Calculated properties

trigonal OsTi2 (No. 164) was studied in PBEsol, where its magnetization M equals 0.3 μB/atom.

Within LDA, Pb3SnS4 (C2/m) is found to have a V/N of 24 Å³ per atom.